When a neutral O monovacancy (V$_\text{O}$) (3-fold site) in LiBO$_2$ (P2$_1$/c, No. 14) (32 atoms per supercell, pure elements as reference) is calculated with MACE-MPA-0+D3(BJ) (machine-learned potential), the formation enthalpy is 6.53 eV. We ran r²SCAN on a neutral B-on-P antisite in B2NP (R3m) (52-atom cell, from the pure elements) and found that its formation enthalpy is 0.82 eV. We ran PBE on neutral Cu at an interstitial site (Cu$_\text{i}$) in rock salt PbS (32-atom simulation cell, Pb-rich chemical potentials) and found that its formation enthalpy is 1.25 eV. When a neutral Ru-on-La antisite in LaRu2P2 (I4/mmm) (25-atom cell, from the pure elements) is calculated with PBE, the formation enthalpy is 3.71 eV. We ran PBEsol on a neutral S monovacancy (V$_\text{S}$) in stannite Cu$_2$HgGeS$_4$ (I-42m, No. 121) (32-atom supercell at +1.5% equibiaxial strain parallel to (001), pure elements as reservoirs) and found that its formation enthalpy is 1.75 eV. We ran PET-OMat-S+D3(BJ) (machine-learned potential) on a neutral Sn-on-Si antisite defect (Sn$_\text{Si}$) (site 1 of 4) in ordered Sn$_{0.2}$Si$_{0.8}$C (R3m, No. 160) (40 atoms per supercell, pure elements as reference) and found that its formation enthalpy is 2.50 eV. We ran PBEsol+D3 on neutral H at an interstitial site (H$_\text{i}$) in willemite-II Si$_3$N$_4$ (28-atom simulation cell, Si-rich chemical potentials) (remark: doubtful: it includes the strain energy of another functional's geometry) and found that its formation enthalpy is 2.55 eV. We ran PBE on a neutral P vacancy (site 8 of 8) in In3Ga4AlP8 (Pm) (32-atom cell, from the pure elements) and found that its formation enthalpy is 2.66 eV.